First-principles data

Ga3B4P7 in I-4m2 (-2% biaxial strain in the (100) plane) was studied in r2SCAN, where its E(ε) − E(0) equals 11.90 meV per atom and its ⟨σ∥⟩ (tension positive) equals -6.503 GPa. Zn3CdSe4 in Amm2 was studied in HSE06, where its volume equals 25.8 Å3/atom. Ca2RhSi in Amm2 was studied in rev-vdW-DF2, where its volume equals 23.9 Å3/atom. Sr2PbO4-type dicadmium stannate (under uniaxial strain of +1.5% in the [001] direction) was studied in r2SCAN+rVV10, where its calculated smallest direct gap equals 1.112 eV. Ti4Co3Cu in Pmmm was studied in r2SCAN (remark: doubtful), where its volume equals 13.6 Å3/atom. Within r2SCAN, SrCaSc2P2O2 in Pm is found to have a formation enthalpy of -2.33 eV/atom. Within HSE06, Ba6Se3TeS2 in C2/m is found to have a calculated bandgap of 2.70 eV. Within PET-MAD-S 1.6 (machine-learned potential), Sc3Pt2 in P-3m1 (remark: without LO-TO splitting) is found to have a highest phonon wavenumber at q = 0 (without LO–TO splitting) of 244 cm-1. Ta2AuAl in P4/mmm was studied in OFR2, where its formation enthalpy equals -0.19 eV/atom. scheelite-type barium tungsten oxide was studied in r2SCAN, where its volume equals 16.8 Å3/atom. strontium zirconium trioxide (SrZrO3) in R-3c was studied in SOGGA11-X, where its calculated smallest direct gap equals 7.633 eV. Ba2TiFeO6 in Fm-3m was studied in r2SCAN (remark: doubtful), where its wavenumber of the lowest-lying optical phonon at the Brillouin zone centre (negative if imaginary) equals -66.61 cm-1. Experiment gives unstrained MgSe (phase not stated) a refractive index of 2.44 (at 589 nm). Experiment gives unstrained MgSe (rock-salt, Fm-3m) an electronic permittivity of 5.95. magnesium selenide (MgSe) in R3m (under uniaxial strain of +3% in the [1-100] direction) was studied in PBEsol, where its wavenumber of the lowest-lying optical phonon at the Brillouin zone centre (negative if imaginary) equals 46.81 cm-1, its direction-averaged optical dielectric constant equals 4.773 and its long-wavelength index of refraction (isotropic average) equals 2.185. Within r2SCAN, InFeNAs in R3m (remark: doubtful) is found to have a volume of 16.8 Å3/atom. Within PET-OMAD-S (machine-learned potential), ZrPtIn in P63/mmc is found to have a C44 of 36.90 GPa, a νH of 0.383, a polycrystalline longitudinal elastic wave velocity vl of 4.019 km s⁻¹, an isotropic aggregate VS of 1.751 km s⁻¹ and a Debye temperature ΘD from the average sound velocity of 221.0 K. MnCo in Cmmm was studied in PBEsol+DMFT (remark: not the ground state), where its maximum PM-phase persistent d-shell moment equals 1.398 Bohr magnetons, its largest instantaneous d-shell magnetic moment equals 2.440 Bohr magnetons and its effective mass enhancement equals 2.349. Within DD-RSH-CAM, Cs2BaCd2Se4 in C2/m (under uniaxial strain of +3.6% in the [100] direction, other dimensions fixed) is found to have a calculated smallest direct gap of 3.105 eV. Within r2SCAN, Ba2PdH4 in I4/mmm is found to have a unit-cell parameter a of 4.089 Å, a c lattice constant of 14.93 Å, a density of 5.124 g/cm³ and an average nearest-neighbor distance of 2.202 Å. Pt9MgAl2 in P-3m1 was studied in PBEsol, where its density equals 17.30 g/cm³, its average nearest-neighbor distance equals 2.717 Å, its unit-cell parameter a equals 5.499 Å, its c lattice constant equals 6.723 Å and its Mg-site bond length averaged over the 12 nearest neighbours equals 2.760 Å. Within HSE06, CaRhNiSi2 in I-4m2 (+1.2% uniaxial strain along [110]) is found to have a wavenumber of the lowest-lying optical phonon at the Brillouin zone centre (negative if imaginary) of 172.5 cm-1. Within PET-OMat-S (machine-learned potential), CuPt in P4/nmm is found to have a volume of 13.7 Å3/atom. Within PBEsol, AlBN2 in R3m (+2% biaxial strain parallel to (0001)) is found to have an out-of-plane strain ε⊥ for the (0001) orientation of -0.594 %. Within HSE06+D3, H2HgNCl in Pmma (+1% uniaxial strain along [010], other dimensions held) is found to have an average nearest-neighbor distance of 1.492 Å, a shortest bond length from Hg to its first coordination sphere of 2.086 Å and a maximum first-shell Hg–neighbour separation r_max of 2.086 Å. Ba3Se2Te in P-3m1 was studied in SOGGA, where its formation enthalpy equals -1.92 eV/atom.